Y3Co3Sn (space group Cmcm); HSE06; magnetic moment: 0.53 μB/atom
FePd4Ni4 (space group C2/m), (100) biaxial strain, ε∥ = +2%, ε⊥ = 0; PBEsol; magnetic moment: 0.79 μB/atom
VNi7 (space group Fm-3m), +3% biaxial strain in the (001) plane; LDA; magnetic moment: 0.12 μB/atom
Fe3Co4Pt3 (space group P3m1); vdW-DF2; magnetic moment: 1.60 μB/atom
cubic Mn3Ga (space group Fm-3m), 1.5 GPa; HSE06; magnetic moment: 1.00 μB/atom [lab value: Mn3Ga (cubic D0_3, Fm-3m): saturation moment per atom = 0.133 μB (film, 300 K, on V-buffered MgO, possible atomic disorder)]
Ba2MnGa2O6 (space group R-3m); r2SCAN+rVV10; magnetic moment: 0.27 μB/atom
NbVI6 (space group P-31m), uniaxially strained by +1.5% along [11-20]; r2SCAN; magnetic moment: 0.25 μB/atom
VMoBr6 (space group R-3); PBEsol; magnetic moment: 0.62 μB/atom
MgNbFe2 (space group Fm-3m); HSE06; magnetic moment: 1.26 μB/atom
CrTi2HfN4 (space group R3m), 4 GPa; PBEsol; magnetic moment: 0.25 μB/atom
AlB2-type CrB2 (space group P6/mmm), +2% biaxial strain in the (0001) plane, other dimensions held; HSE06; magnetic moment: 0.79 μB/atom
EuMg2Ag4 (space group I4/mmm); r2SCAN; magnetic moment: 1.01 μB/atom
V4O9 (space group Pnma), uniaxially strained by +1.5% along [010]; rev-vdW-DF2; magnetic moment: 0.15 μB/atom
CrRh3 (space group Pm-3m), +2% (001) biaxial strain; PBEsol; magnetic moment: 0.29 μB/atom
Mo2Ir3Co3 (space group P-6m2); LDA (VWN); magnetic moment: 0.16 μB/atom
MgV2O4 (space group I4_1/amd), 10 GPa; PBEsol+SOC; magnetic moment: 0.00 μB/atom